First-principles data

At the HSE06 level, the O vacancy in IGZO (space group P2/m) (with an ordered cation distribution, O site with local environment 1 Ga + 3 In, mean neighbour distance 2.15 Å, net spin moment 0 μB when the charge is +2 and 1 μB when it is +1, in a metastable geometry when it is +1) (remark: one charge is never the lowest (negative U); such barriers missed their lab check, and real ones can be far lower) shows a ΔE<sub>b</sub> for hole capture, q = +1 (classical, from potential energy curves along the configuration coordinate) of 0.88 eV.
According to r2SCAN+rVV10, Zn and Sn co-doped wurtzite GaN (12.5% and 12.5% of cation sites, respectively) (stress-free, Ga<sub>36</sub>Zn<sub>6</sub>Sn<sub>6</sub>N<sub>48</sub> SQS supercell, one configuration) (remark: not checked against measurements) has an electromechanical coupling coefficient k_t² of 2.3 %.